DFT results

- β-Si₃N₄(0001) with 6.0 F and 6.0 NH per nm², Br atom (bonded to Hf; one of 4 alike) of intact adsorbed HfBr4, coverage 0.67 per nm²: r2SCAN+rVV10 d_Br-Hf 2.46 Å, height z (z = 0 at the top heavy atom of the adsorbate-free surface) 2.1 Å